crystal; space group; case; theory; energy relative to the unstrained cell [meV/atom]; uniaxial stress, positive in tension [GPa]
ZrS3; P21/m; +2.25% uniaxial strain along [100]; rev-vdW-DF2; 3.083; 2.048